- fluorinated monoclinic HfO2(001), with 7.6 bridging F per nm², F atom (bonded to 2 Hf of the surface) of reacted F2 (split into 2 × F (on Hf)), coverage 0.95 per nm²: r2SCAN ΔSCF on r2SCAN+rVV10 geometries (remark: its lab check passed, but had no case like this; one of several forms of this termination; the surface is metastable, as it has a lower form; other products may be lower) F 1s binding energy (referenced to the vacuum level of the adsorbate-free surface, calibrated to one measured line) 691.15 eV
- AlN(10-10), with one OH on each top Al and one H on each top N, F atom (in F6W; bonded to W; one of 4 alike) of reacted WF6 (turned into F6OW (with O from the slab, on Al)), coverage 1.08 per nm²: PBEsol ΔSCF on r2SCAN+rVV10 geometries (remark: its lab check passed, but had no case like this; the surface is metastable, as it has a lower form; other products may be lower) F 1s binding energy (referenced to the vacuum level of the adsorbate-free surface, calibrated to one measured line) 690.34 eV